Compound, Space group, Method, Bulk modulus K [GPa]
Mg4SSe2Te, Pmm2, WC, 46